Computed values

| Compound | Symmetry | Theory | Magnetic moment [Bohr magnetons per atom] |
|---|---|---|---|
| ZrMnSrN$_3$ | P2$_1$/m, #11 | DFT (r2SCAN) | 0.00 |